DFT results

[Boltzmann equation in r²SCAN+rVV10] LiGeSbTe3 (space group #156): r2SCAN Boltzmann-equation mean phonon linewidth relative to frequency at 300 K = 11.26 %
[r2SCAN meta-GGA] KAsO3 (potassium metaarsenate) (space group #19): shear elastic modulus = 13 GPa, elastic modulus = 32 GPa
[r²SCAN+DMFT at 600 K with a fixed double counting, paramagnetic, with an assumed rate for phonons] Ga4Fe3 (space group #12): paramagnetic-state electrical resistivity at 600 K from dynamical mean-field theory = 205 μΩ cm, DMFT thermopower in the paramagnetic state at 600 K = -3 uV/K
[r2SCAN meta-GGA] ordered Hf0.5Zr2.5Si2 (space group #83): K0 = 140 GPa